First-principles data

## Ni16Pt16Ge6Si24BAs (001) surface in No. 1, slab: large
RPBE results
H2O adsorption energy using the revised PBE functional of Hammer, Hansen and Nørskov: -0.20 eV
NH3 adsorption energy using the revised PBE functional of Hammer, Hansen and Nørskov: -0.94 eV
DFT-RPBE adsorption energy of H2O relative to that of NH3: 0.74 eV

## ecandrewsite (ZnTiO3), (0001) surface plane, slab: large
RPBE results
H2O adsorption energy using the revised PBE functional of Hammer, Hansen and Nørskov: -0.44 eV
NH3 adsorption energy using the revised PBE functional of Hammer, Hansen and Nørskov: -0.74 eV
DFT-RPBE adsorption energy of H2O relative to that of NH3: 0.30 eV

## Sr2NdTaO6 (100) surface in No. 14
RPBE results
H2O adsorption energy using the revised PBE functional of Hammer, Hansen and Nørskov: -0.51 eV